Calculated properties

compound  space group  functional  result  experimental value
CeMgF6  P42/m, tetragonal  r2SCAN meta-GGA  theoretical density 4.68 g/cm3; E_hull (compound itself excluded from the hull) 36 meV/atom; cohesion energy 5.26 eV per atom  -
LiAg2InF6  Fm-3m, cubic  r2SCAN meta-GGA  shear elastic modulus 16.5 GPa; modulus of elasticity in tension 46 GPa  -
Sc3Hf3CoGa2  P-62m, hexagonal  DFT (PBE)  net spin moment 0.00 μB per atom  -
La2HfN2S2  I4/mmm  DFT (PBE)  theoretical density 6.82 g/cm3; E_hull (compound itself excluded from the hull) 12 meV/atom; cohesion energy 6.39 eV per atom  -
Li2GaAlTe4  I-4, tetragonal  HSE06 hybrid DFT  computed bandgap 2.52 eV  -
PtI3Cl  Cc  HSE06 hybrid DFT  computed bandgap 1.07 eV  -
Cs2SrF4  Cmcm  DFT (PBEsol)  volume 23.3 Å³ per atom  -
WBr2Cl  Fddd, orthorhombic  r2SCAN+U  E_form -0.79 eV per atom  -
K2AgCrCl6  P-3m1, trigonal  r2SCAN+U+rVV10  volume 26.3 Å³ per atom  -
ReCoOsB2  Imm2, orthorhombic  r2SCAN meta-GGA  theoretical density 15.49 g/cm3; E_hull (compound itself excluded from the hull) 197 meV/atom; cohesion energy 6.64 eV per atom; electronic DOS g(E_F) 0.55 per eV per atom  -
CuO (cupric oxide)  P6222, hexagonal  r2SCAN meta-GGA  theoretical density 6.77 g/cm3; E_hull (compound itself excluded from the hull) 85 meV/atom; cohesion energy 4.04 eV per atom  CuO (C2/c): cohesive energy 744.8 kJ/mol, or 3.86 eV per atom (standard enthalpy of atomisation at 298 K); CuO (tenorite, C2/c): density 6.4 g/cm³
KCeSe4  P4/nbm  r2SCAN meta-GGA  shear elastic modulus 19.9 GPa; modulus of elasticity in tension 50 GPa  -